[r2SCAN molecular dynamics] WS2 (monolayer), one impact of a neutral 25 eV Ar atom, incident along the normal, on a line that passes 0.49 Å from S at the top and 1.42 Å from W 1.6 Å below the top, slab at 0 K, depths below the host's highest atom, negative above it (remark: one trajectory, not a mean): rise in potential energy 1.2 fs into the simulation = -0.01 eV, rise in potential energy 7.1 fs into the simulation = 0.11 eV, rise in potential energy 13.1 fs into the simulation = 1.20 eV, rise in potential energy 19.4 fs into the simulation = 6.17 eV, rise in potential energy 25.6 fs into the simulation = 11.97 eV, rise in potential energy 29.6 fs into the simulation = 12.10 eV
[r2SCAN molecular dynamics] (-111) facet of monoclinic HfO2 with an added HBr loading of 0.8 per nm² on the formerly bare surface, recoil ejection of Br from the surface, kick along the outward normal to the Br atom, which has 3 Br-Hf bonds to the surface and is outermost, 1.31 nm² cell at 0 K, one trajectory after a recoil of 5.594 eV: rise in potential energy 14.8 fs into the simulation = 0.51 eV, rise in potential energy 29.8 fs into the simulation = 1.23 eV, rise in potential energy 44.8 fs into the simulation = 1.80 eV, rise in potential energy 62.8 fs into the simulation = 2.33 eV, rise in potential energy 80.8 fs into the simulation = 2.73 eV
[r2SCAN molecular dynamics] bare W(110), one impact of a neutral 5 eV F atom, incident along the normal, on a line that passes 0.87 Å from W at the top and 0.84 Å from W 2.1 Å below the top, slab at 0 K, depths below the host's highest atom, negative above it (remark: one trajectory, not a mean): rise in potential energy 221.1 fs into the simulation = 1.52 eV
[r2SCAN molecular dynamics] zinc-blende ZnS(110), with one H2S for each top Zn, a third of them split into SH and H, recoil ejection of Zn(SH) from the surface, kick along the outward normal to the group Zn(SH) as a whole, which has 3 Zn-S bonds to the surface and whose Zn lies 2.71 Å below the highest atom, 1.22 nm² cell at 0 K, one trajectory after a recoil of 10.83 eV: rise in potential energy 275.52 fs into the simulation = 7.92 eV
[r2SCAN molecular dynamics] bare Si(100), with buckled dimers (p(2×2)), one impact of a neutral 25 eV Ar atom, incident at 75° from the normal, on a line that passes 0.90 Å from Si at the top and 1.96 Å from Si 0.7 Å below the top, slab at 0 K, depths below the host's highest atom, negative above it (remark: one trajectory, not a mean): rise in potential energy 152.1 fs into the simulation = 3.29 eV, rise in potential energy 194.3 fs into the simulation = 2.46 eV
[r2SCAN molecular dynamics] Cl/Cu(111) with 9.1 Cl per nm² added to the bare surface, one impact of a neutral 15 eV Ar atom, incident along the normal, aimed at a point 0.1 Å from the highest Cu atom, on a line that passes 1.83 Å from Cl 1.6 Å above the top and 1.97 Å from Cl 1.6 Å above the top, slab at 0 K, depths below the host's highest atom, negative above it (remark: one trajectory, not a mean): rise in potential energy 79.5 fs into the simulation = 6.11 eV, rise in potential energy 119.7 fs into the simulation = 6.17 eV, rise in potential energy 159.9 fs into the simulation = 7.01 eV, rise in potential energy 200.1 fs into the simulation = 6.64 eV, rise in potential energy 240.3 fs into the simulation = 4.69 eV, rise in potential energy 280.5 fs into the simulation = 4.85 eV
[r2SCAN molecular dynamics] Ir(111), with a quarter layer of O in fcc hollows (2×2), recoil ejection of IrO from the surface, kick along the outward normal to the group IrO as a whole with ligands that it shared with its neighbours, which has 9 Ir-Ir and 2 O-Ir bonds to the surface and whose Ir lies 1.22 Å below the highest atom, 1.02 nm² cell at 0 K, one trajectory after a recoil of 9.908 eV: rise in potential energy 17.04 fs into the simulation = 1.11 eV, rise in potential energy 38.04 fs into the simulation = 2.57 eV, rise in potential energy 59.04 fs into the simulation = 3.94 eV, rise in potential energy 83.04 fs into the simulation = 5.73 eV, rise in potential energy 115.93 fs into the simulation = 7.32 eV, rise in potential energy 154.93 fs into the simulation = 8.36 eV
[r2SCAN molecular dynamics] WSe2 (monolayer), one impact of a neutral 50 eV Ar atom, incident along the normal, aimed at a point 0.1 Å from the middle of the widest gap between the top atoms, on a line that passes 1.81 Å from Se at the top and 1.94 Å from Se at the top, slab at 0 K, depths below the host's highest atom, negative above it (remark: one trajectory, not a mean): rise in potential energy 0.8 fs into the simulation = -0.02 eV, rise in potential energy 5 fs into the simulation = 0.11 eV, rise in potential energy 9.2 fs into the simulation = 0.93 eV, rise in potential energy 13.5 fs into the simulation = 4.05 eV, rise in potential energy 18 fs into the simulation = 11.33 eV, rise in potential energy 19.9 fs into the simulation = 14.94 eV